Computed values

crystal & space group & case & method & remark & change in the work function from the clean surface's [eV] \\
\hline
Cu & Fm3̄m, No. 225 & antimony impurity atom on the (111) facet, unreconstructed vicinal (557), A-type steps, 12.4 Å terraces, Sb substituting for a mid-terrace surface Cu atom, one per 7.6 Å of step length & PBEsol & converged only to about 0.04 eV & -0.06 \\